First-principles data

Compound; System; Theory; Shortest bond from adsorbate Al to surface Cu [Å]; Shortest bond from adsorbate N to surface Cu [Å]; Largest change in Al-N bond length on adsorption [Å]; Largest change in C-N bond length on adsorption [Å]
Al(NMe2)3 adsorbed on bare Cu(111); associative (non-dissociative) adsorption at 0.67 nm⁻²; r2SCAN+rVV10; 2.55; 2.10; 0.122; 0.025